Calculated properties

r²SCAN+rVV10//rev-vdW-DF2 gives NH$_3$/Ir(211) (slab cell with a surface area of 1.09 nm²) (remark: at best metastable in rev-vdW-DF2) a mean adsorption energy per adsorbate (negative if bound) (9.1 per nm²) of -0.73 eV. r²SCAN with HSE06 band edges gives a Mn substitutional on Al (Mn$_{\mathrm{Al}}$) in B3 AlAs (remark: such peaks were too low in GaN; this method missed its lab check on levels) an emission peak if radiative (electron capture at charge 0) of 1.21 eV. r²SCAN with spin–orbit coupling + Boltzmann transport with a constant relaxation time predicts that L21 Ni$_2$HfGa (structure optimized with r2SCAN) (remark: the same calculation in r2SCAN missed its lab check on Hall coefficients for a constant mean free path; the mean Hall coefficient's sign depends on the scattering that is assumed) has an ordinary weak-field Hall coefficient at 295 K (negative if electron-like) of 0.193 ×10⁻¹⁰ m³/C. r²SCAN+rVV10 gives clean p(2×2) Si(100) with tilted (buckled) surface dimers and adsorbed SF$_6$ (molecular adsorbate, areal density 0.85 nm⁻²) (remark: at best metastable, as a reacted form is lower in r2SCAN+rVV10) a net Bader charge on the adsorbate of -0.05 e and a vacuum level shift on adsorption of -0.12 eV. optB88-vdW//rev-vdW-DF2 gives the loss of one N(CH$_3$)$_2$ ligand from Al(N(CH$_3$)$_2$)2(acac)* to form Al(N(CH$_3$)$_2$)(acac)* and N(CH$_3$)$_2$* on the Al/Ni termination of NiAl(110) (acac: acetylacetonate) (remark: the same calculation in rev-vdW-DF2 missed its lab check) an activation barrier from the adsorbed reactant of 0.31 eV and an energy of the transition state relative to the gas-phase reactant of -1.92 eV. ωB97M-V//ωB97X-D3(BJ) predicts that the gas-phase dissociation Ta(SiCl3)Cl4⁺ (rearranged) → TaCl4 + SiCl3⁺ (remark: not checked against measurements) has a dissociation energy at 0 K of 1.55 eV. optB88-vdW//rev-vdW-DF2 predicts that Al(CH$_3$)$_3$ adsorbed on the Ru (10$\bar{1}$5) facet (remark: the same calculation in rev-vdW-DF2 missed its lab check on binding energies; some starts fell apart, so it may be short-lived) has a harmonic free energy of adsorption at 10 Pa (200 °C) of -1.28 eV, a harmonic free energy of adsorption at 10 Pa (300 °C) of -1.01 eV and a harmonic free energy of adsorption at 10 Pa (400 °C) of -0.75 eV. ωB97M-V/SMD//B3LYP-D4 predicts that the ethylenediamine-mediated aqueous-phase reaction of H2O with the silicon cluster model Si(SiH$_3$)$_2$(OH)-SiH$_3$ that breaks the Si–Si bond (3 added explicit waters, c(etchant) = 1 mol/L, along the associative path) (remark: this method missed its lab check; the change with temperature is unreliable) has a Gibbs energy barrier at 80 °C (largest rise from the reactants or any minimum reached first) of 55.6 kJ/mol and a log10 of the Eyring rate per bond in s⁻¹ (80 °C, 1 mol/L of etchant) of 4.6. r²SCAN+rVV10 predicts that polar orthorhombic (Pca21) HfO$_2$ ((011) film at -1% in-plane biaxial strain, single-domain switching, polar and nonpolar (spacer) layers trading places) has a mean travel of the anions relative to the cations of 0.584 Å and an effective charge of an anion over its travel of -1.96 e. RPBE//rev-vdW-DF2 gives the elementary step NH$_2$N* + * → NHN* + H* on Ni(111) an activation barrier from the adsorbed reactant of 1.33 eV. PBEsol on HSE06 geometries gives C on Si's site next to interstitial Cu in alpha-quartz SiO2 in P3221 (charge +2, spin 1/2, about C1 symmetry, nucleus: O with 2 Si at 1.65 to 1.68 Å and 1 Cu at 2.14 Å, 2.14 Å from the atom with the most spin) an isotropic ¹⁷O hyperfine coupling a of -43.7 MHz, an axial ¹⁷O hyperfine coupling b (A∥ = a + 2b) of -17.1 MHz, a quadrupole coupling eQVzz/h of ¹⁷O of 4.78 MHz and a net spin on the atom (in its Voronoi cell) of 0.099 electrons. transition-state theory on ωB97M-V//r²SCAN+rVV10 gives the reaction NH2* + H* → NH3(g) (recombinative desorption) at two neighbouring top atoms (Ga-NH2 and Ga-H) on otherwise hydrogen-terminated GaN(0001) surface with one substitutional indium atom on the nearest same-sublattice top-layer site not bonded to the reaction site (H adatoms at 0.75 per surface atom, 1.05 nm² cell) (remark: r2SCAN+rVV10 missed its lab check on barriers; the products lie above the transition state) a log10 of the rate constant of crossing the barrier in s⁻¹ (700 °C) of 4.2, a log10 of the rate constant of crossing the barrier in s⁻¹ (900 °C) of 5.6 and a log10 of the rate constant of crossing the barrier in s⁻¹ (1100 °C) of 6.6.